Calculated properties

formula	space group	case	method	F-Sc bond distance at the defect site [Å]
wurtzite gallium mononitride	#186	F–Sc complex (F_N–Sc_Ga), defect charge +2, Cs point symmetry	RPBE at r2SCAN's lattice	2.092